Calculated properties

* Hf3Ta2NbC6 in P-1, no. 2: r2SCAN lattice constant a 3.212 Å, unit-cell parameter b 5.581 Å, unit-cell parameter c 8.496 Å